U4N4I3Cl (space group I4mm, tetragonal) | DFT-PBEsol (remark: doubtful: the cell and its end members may not have kept one structure) | energy relative to the composition-weighted average of UNCl and UNI in their P4/nmm forms 6.232 meV/atom